DFT results

KAuC<sub>2</sub> in P4<sub>2</sub>/mmc, tetragonal, -1.2% biaxial strain in the (001) plane by PBEsol -> energy relative to the unstrained cell 5.387 meV/atom, mean in-plane stress, positive in tension -3.023 GPa
fergusonite LaNbO<sub>4</sub>, +1.6% uniaxial strain along [001], other dimensions held by PBEsol -> energy relative to the unstrained cell 2.291 meV/atom, uniaxial stress, positive in tension 3.285 GPa